Simulation summary

crystal  space group  case  functional  remark  base-10 logarithm of the solid solubility of hydrogen at 100 °C in atoms per matrix atom  base-10 logarithm of the solid solubility of hydrogen at 400 °C in atoms per matrix atom
Nb4N3  I4/mmm, tetragonal  interstitial H, 1 bar H2 atmosphere, in the absence of compound formation  RPBE on rescaled r²SCAN geometries  not checked against measurements; beyond the dilute limit, so only a formal value  1.7  -0.9